a-In–Ga–Zn–O with cation ratio In:Ga:Zn = 5:1:6, O atom (of those within 4 Å) whose 1s level changes most at an O vacancy (charge +2) / HSE06 ΔSCF on r2SCAN geometries (remark: not checked against measurements; a learned potential made the glass; without the cell's charged background, about 0.2 eV higher per unit of positive charge; some sites aren't minima in HSE06; some sites include a lasting rearrangement of the glass) / mean O 1s binding energy of 16 sites minus that of all O atoms in the defect-free film 0.29 eV / O 1s core-level binding energy shift relative to the O average in the defect-free film (minimum over 16 sites) -0.91 eV / highest of 16 site-resolved oxygen 1s binding-energy shifts, with the oxygen mean in the defect-free film taken as zero 1.37 eV
nickel (Fm-3m), Nb_Ni / RPBE (remark: this method missed its lab check) / V_rel 6.3 Å^3 / slope of the defect formation energy versus biaxial strain in the (111) plane (tensile positive) -101 meV/% / strain coefficient of the formation energy for uniaxial stress along [100], tension positive -20 meV/%
Al(CH2CHCH2)(CH3)(a) → Al(CH2CHCH2)(a) + CH3(a), CoAl(110), Al/Co termination / optB88-vdW//rev-vdW-DF2 (remark: this method puts whole depositions too far uphill) / reaction energy with each species adsorbed separately 0.28 eV
the reaction WF6* + SiH3* → WF5* + SiH3F* on Si-terminated tetragonal WSi2(112) / rev-vdW-DF2 (remark: this method puts whole depositions too far uphill) / reaction energy with each species adsorbed separately -0.06 eV
a free-standing (112) film of 8 cation layers cut from tetragonal (P42/nmc) Hf0.5Zr0.5O2, indexed on a 3.6 × 3.6 × 5.2 Å cell, Hf and Zr in alternate planes, 2×1 cell, bare / r2SCAN+rVV10 (remark: not checked against measurements; it may have no barrier to the lower form; only metastable; the k-mesh can miss a band edge) / χ (bulk CBM, two-surface average) 2.36 eV
hydrogenated a-SiCN containing 39 atom % H (Si36N22C28H54 supercell), reaction Si-CH3 + HBr → Si-Br + CH4 of one molecule with one Si-CH3 bond, 1.87 Å bond selected for a low-energy activated complex, first shell of 1 N and 3 C for the attacked Si, 3 H and 1 Si for the leaving C, Si–C–neighbor angles 111°, 111°, 112° / transition-state theory on r2SCAN+rVV10 (remark: not checked against measurements; the glass is a bond-switching model; the highest of 2 saddles; a higher saddle may lie on the way; no tunnelling or back reaction) / log10 of the pre-exponential factor in s⁻¹ at 900 °C, including the zero-point contribution 12.3
charge-compensated Co-doped tetragonal Hf0.5Zr0.5O2 (P42/nmc) with Co on 6.25% of cation sites and vacancies on 3.12% of O sites, unstressed, disorder represented by a single Hf15Zr15Co2O62 quasirandom cell / PBEsol (remark: the same calculation in r2SCAN+rVV10 missed its lab check) / energy relative to the polar orthorhombic Pca2_1 phase 2.9 meV per formula unit
overall reaction TaF5(g) + (13/4) Si3H8(g) = TaSi2(s) + (5/4) SiF4(g) + (13/2) SiH4(g) / ωB97M(2) with measured sublimation enthalpies and rev-vdW-DF2's formation energy of the solid (remark: the same calculation in ωB97M-V missed its lab check) / ΔH_rxn(298 K) -4.32 eV
gaseous CoI, name: cobalt monoiodide / r2SCAN-D4//ωB97X-D3(BJ) (remark: not checked against measurements; probably a little low, as the bonds to iodine come out too short) / vertical electron affinity 1.61 eV
polar orthorhombic (Pca21) HfO2 with Sn on 3.12% of the cation sites and uncompensated vacancies on 1.56% of the O sites, stress-free, one quasi-random Hf31SnO63 cell, uniform polarization reversal with oxygen crossing the cation planes, through Pbcm / r2SCAN+rVV10 (remark: this method missed its lab check; real films switch at far lower fields) / intrinsic coercive field from the maximum slope of the switching path, forward 16.1 MV/cm / intrinsic coercive field from max. dE/dP along the path, backward switching 16.1 MV/cm
Ru(0001), with a full layer of H in fcc hollows, O atom (in CHOS; bonded to C) of reacted COS (turned into CHOS (with H from the slab, on Ru)), coverage 0.99 per nm² / r2SCAN on r2SCAN+rVV10 geometries (remark: other products may be lower) / ground-state Bader charge of O -1.09 e
SiBCN glass (H atomic fraction 8%, model stoichiometry Si28B24N54C8H10), reaction Si-C + H2O → Si-OH + H-C of one molecule with one Si-C bond, 1.93 Å bond selected for a low-energy activated complex, first shell of 3 N and 1 C for the attacked Si, 2 B and 2 Si for the leaving C, Si–C–neighbor angles 95°, 112°, 129° / r2SCAN+rVV10 (remark: this method missed its lab check on reaction energies; the glass is a bond-switching model; this glass's gap and easiest reactions may be those of defects) / free energy change of the reaction at 25 °C with every gaseous species at 1 bar -0.75 eV / free energy change of the reaction at 400 °C with every gaseous species at 1 bar -0.09 eV / free energy change of the reaction at 900 °C with every gaseous species at 1 bar 0.75 eV